Simulation summary

At the r2SCAN level, rutile MnO2 shows a magnetic moment per atom of 0.00 μB per atom. According to r2SCAN, orthorhombic LaNbO4 in Cmc2_1, no. 36 has a magnetic moment per atom of 0.00 μB per atom. At the r2SCAN+rVV10 level, trigonal Mg3Si2O5(OH)4 in P31m, no. 157 shows a magnetic moment per atom of 0.00 μB per atom. At the HSE06 level, monoclinic Sr6La2Al4O15 in Cc, no. 9 shows a magnetic moment per atom of 0.00 μB per atom. At the r2SCAN level, Al8Ti3N12 in P31m shows a magnetic moment per atom of 0.00 μB per atom. According to HSE06, HgZnSe2 in I-42d has a magnetic moment per atom of 0.00 μB per atom. According to HSE06, orthorhombic NaSi2P3 in Cmc2_1, no. 36 has a magnetic moment per atom of 0.00 μB per atom. At the r2SCAN level, Ca3Pr5Zn4 in P4/mmm (remark: 4f moments left out) shows a magnetic moment per atom of 0.00 μB per atom. At the r2SCAN level, monoclinic Ba6Sn2NBr in P2_1/c, no. 14 shows a magnetic moment per atom of 0.00 μB per atom. According to r2SCAN, tetragonal Mg3N2 in I4/mmm, no. 139 has a magnetic moment per atom of 0.00 μB per atom. At the r2SCAN level, rhombohedral CdGa4ON4 in R3m, no. 160 shows a magnetic moment per atom of 0.00 μB per atom. At the r2SCAN+rVV10 level, rhombohedral Ge4Te3Se in R3m, no. 160 shows a magnetic moment per atom of 0.00 μB per atom.